{"formula": "NiAuSn4", "sg": "P4/mmm", "xc": "PET-OMat-S (machine-learned potential)", "min. optical phonon freq. at Γ (imag. as negative) [1/cm]": 48.07}
{"formula": "Sc4PdZnGa2", "case": "(11-20)-cut slab, around 9 Å thick, {110} surface in the parent cubic setting", "xc": "vdW-DF3-opt1", "electronic density of states near the Fermi level (within about 0.2 eV) [states/eV per atom]": 0.878}
{"formula": "GaS", "sg": "C2/m, no. 12", "case": "two-dimensional crystal, 3-layer-thick film", "xc": "MS1", "conduction band minimum below the vacuum level [eV]": 3.41}
{"formula": "HfAlC2", "sg": "P4/mmm, no. 123", "case": "neutral aluminum-on-hafnium antisite, 32-site supercell", "xc": "PBEsol", "electronic density of states near the Fermi level (within about 0.4 eV) [states/eV per atom]": 0.516}
{"formula": "laitakarite (Bi4Se2S)", "case": "neutral selenium-on-bismuth antisite (6-fold site), 28-site supercell", "xc": "r²SCAN", "electronic density of states near the Fermi level (within about 0.4 eV) [states/eV per atom]": 0.178}
{"formula": "CaSi2", "sg": "I41/amd", "case": "Cd substituting for Ca, 1 in 18", "xc": "HSEsol", "electronic density of states near the Fermi level (within about 0.4 eV) [states/eV per atom]": 0.249}
{"formula": "1T-SiTe2", "xc": "r2SCAN+rVV10", "unit cell dimension a [Å]": 3.788, "c-axis lattice parameter [Å]": 6.782}
{"formula": "Bi2Se3", "sg": "P2_1/m, no. 11", "case": "(100) surface, film thickness 21.7 Å", "xc": "HSE06", "calculated lowest direct bandgap [eV]": 1.712, "lab value": "bulk Bi2Se3 (tetradymite, R-3m): band gap 0.27 eV (298 K)"}